Simulation summary

We ran r2SCAN+U+rVV10 on monoclinic VSbO4Se [P2_1] and found that its D_calc is 5.35 g cm⁻³ and its energy above the convex hull of competing phases is 55 meV per atom.
We ran r2SCAN on tetragonal CaCuAs [P4/nmm] and found that its D_calc is 5.11 g cm⁻³, its energy above the convex hull of competing phases is 94 meV per atom and its cohesive energy (E_coh) is 3.81 eV/atom.
When ZrP2 (Pnma) is measured, the density is 5.098 g/cm³ (X-ray). We ran r2SCAN+rVV10 on ZrP2 [Pnma] and found that its D_calc is 5.07 g cm⁻³, its cohesive energy (E_coh) is 5.47 eV/atom and its electronic DOS g(EF) is 0.127 per eV per atom.
When monoclinic WMo2O7 [P2_1/c] is calculated with r2SCAN+rVV10, the mean atomic volume is 11.3 Å³ per atom.